Simulation summary

| Compound | Case | Theory | Remark | E_vac − E_VBM [eV] |
|---|---|---|---|---|
| molybdenum disulphide | two-dimensional (2D) nanosheet, uniaxial Δa/a0 = +2% at fixed transverse dimensions, with a the shortest lattice vector | hybrid DFT (HSE06) | - | 6.32 |
| Ga2 S1 Se1 | two-dimensional (2D) nanosheet | DFT (PBE) | doubtful | 5.91 |
| SnPtS2Se2 | sheet, +0.5% uniaxial strain in its plane, at right angles to a shortest lattice vector | rev-vdW-DF2 | doubtful | 5.54 |
| tin monoselenide | two-dimensional (2D) nanosheet, in-plane εxx = εyy = +0.75% | HSEsol | - | 4.81 |
| HfTiS2Se2 | sheet, +6% biaxial strain in its plane | DFT (PBEsol) | doubtful | 6.07 |
| S7 Se1 Ti4 | two-dimensional (2D) nanosheet, uniaxial Δa/a0 = +1.5% at fixed transverse dimensions, with a the shortest lattice vector | DFT (PBEsol) | doubtful: the cells may differ in a second way, such as a distortion that only some of them made, so their differences needn't come from the stated change | 5.69 |
| Pb2SSe | sheet | HSE06@PBE | - | 4.53 |
| Al1 Au1 Se2 | two-dimensional (2D) nanosheet, in-plane εxx = εyy = +0.75% | DFT (PBE) | doubtful | 5.28 |
| Bi2 Ge1 Te4 | two-dimensional (2D) nanosheet, in-plane εxx = εyy = -0.5% | DFT (r2SCAN) | doubtful | 4.67 |
| Ga6 S3 Se2 Te1 | two-dimensional (2D) nanosheet, -0.8% uniaxial strain along the shortest lattice vector | DFT (PBEsol) | doubtful | 5.96 |
| S4 Sn1 Zr1 | two-dimensional (2D) nanosheet | DFT (PBEsol) | - | 6.50 |
| indium monotelluride | two-dimensional (2D) nanosheet, in-plane εxx = εyy = -1% | HSE03 | - | 5.77 |